First-principles data

With r²SCAN+rVV10, we obtain for YGaI2Cl2 (space group P-1, #2) (biaxial ε_∥ = -1%, (001) plane) a harmonic mean of the directional hole effective masses of 0.749 m0, an E_strain of 0.605 meV per atom and an average in-plane normal stress (+ tensile, − compressive) of -0.250 GPa.
Calculations on C2H4N2Te2 (space group P2_1/c, #14) with HSE06+D3 (remark: doubtful) yield a harmonic mean of the directional hole effective masses of 1.055 m0.
With PBEsol, we obtain for gamma-TaNO (biaxial ε_∥ = -0.8%, (100) plane) a harmonic mean of the directional hole effective masses of 1.044 m0, an E_strain of 2.011 meV per atom and an average in-plane normal stress (+ tensile, − compressive) of -2.830 GPa.
With mBEEF, we obtain for Y2ZnSnN4 (space group Pm, #6) (remark: doubtful) a harmonic mean of the directional hole effective masses of 0.245 m0.
Calculations on LiLa2FeO6 (space group R-3, #148) (biaxial ε_∥ = -2%, (11-20) plane) with r²SCAN+rVV10 (remark: not the ground state; doubtful) yield a harmonic mean of the directional hole effective masses of 1.226 m0.
With optB88-vdW, we obtain for CFN (space group Pmmn, #59) a harmonic mean of the directional hole effective masses of 2.522 m0.
Calculations on C16H30Si2 (space group P-1, #2) (P = 2 GPa) with sX-LDA (remark: doubtful) yield a harmonic mean of the directional hole effective masses of 2.812 m0.
With r2SCAN, we obtain for MgLaYO4 (space group Aem2, #39) (remark: doubtful) a harmonic mean of the directional hole effective masses of 1.831 m0.
When unstrained ZnO (wurtzite, P63mc) is measured, the hole mass is 0.59 m_e. With HSE06, we obtain for rocksalt zinc oxide (space group Fm-3m, #225) (under uniaxial strain of -1.5% in the [111] direction) (remark: doubtful) a harmonic mean of the directional hole effective masses of 0.743 m0.
Calculations on SrNiO3 (space group P63mc) with r2SCAN (remark: doubtful) yield a harmonic mean of the directional hole effective masses of 1.793 m0.
With vdW-DF2, we obtain for Ruddlesden-Popper Ba2ZrO4 (shear strain of +4.5% between the [001] and [100] directions) (remark: doubtful) a harmonic mean of the directional hole effective masses of 1.843 m0.
Calculations on beta-vanadium pentoxide with rev-vdW-DF2 yield a harmonic mean of the directional hole effective masses of 2.525 m0.